Simulation summary

Compound & Space group & Case & experimental value & Functional & E$_{f}$ [eV atom⁻¹] \\
\hline
Ba$_{2}$PbTiO$_{6}$ & #99 & - & - & r2SCAN & -2.65 \\
Ba2TiTaO6 & Fm-3m & - & - & PBEsol & -3.15 \\
TiV$_{2}$O$_{6}$ & #4 & - & - & r2SCAN+U & -2.73 \\
Al4Si3N8 & P3m1 & - & - & r2SCAN & -1.23 \\
ScTaO$_{4}$ & #113 & - & - & r2SCAN & -3.46 \\
Ac$_{2}$Pt$_{2}$O$_{7}$ & #227 & - & - & r2SCAN & -2.04 \\
YMgGe & #189 & - & - & r2SCAN & -0.68 \\
ferroelectric LiNbO$_{3}$ & #161 & - & formation enthalpy = -1338 kJ/mol, or -2.774 eV/atom & r2SCAN & -2.80 \\
CdZn$_{2}$O$_{3}$ & #44 & - & - & r2SCAN & -1.45 \\
Li$_{2}$LuYFe$_{2}$H$_{12}$ & #122 & - & - & PBEsol & -0.57 \\
GeSi$_{7}$C$_{8}$ & #5 & - & - & r2SCAN & -0.21 \\
YAlC & #63 & - & - & rev-vdW-DF2 & -0.50 \\
Nb$_{3}$V$_{5}$O$_{20}$ & #75 & - & - & r2SCAN+U & -2.57 \\
CaWN$_{2}$ & #194 & - & - & r2SCAN & -1.09 \\
Li$_{3}$Rh & #194 & - & - & r2SCAN & 0.08 \\
Mo$_{3}$O$_{7}$F$_{2}$ & #38 & - & - & PBEsol & -2.19 \\
ScZr$_{5}$Be$_{2}$B$_{10}$ & #38 & - & - & r2SCAN & -0.90 \\
marcasite-type OsAs$_{2}$ & - & - & - & r2SCAN & -0.28 \\
Ni(ClO4)2 & Pa-3 & - & - & r2SCAN+U & -0.23 \\
Y$_{2}$InTe$_{4}$ & #160 & no spin & - & vdW-DF3-opt2 & -1.01 \\
Ti$_{4}$SnV$_{2}$O$_{15}$ & #15 & - & - & r2SCAN+U & -2.77 \\
Ho$_{6}$IrO$_{12}$ & #148 & - & - & r2SCAN & -3.30 \\
FeAsP & #31 & - & - & r2SCAN & -0.27 \\
AlSbO$_{4}$ & #113 & - & - & HSE06 & -2.11 \\